Computed values

We ran RPA@PBEsol on ScCoRhSn in Pmmm (remark: doubtful: it includes the strain energy of another functional's geometry) and found that its energy of mixing from ScCo2Sn and ScRh2Sn in the P4/mmm structure is 14.72 meV/atom.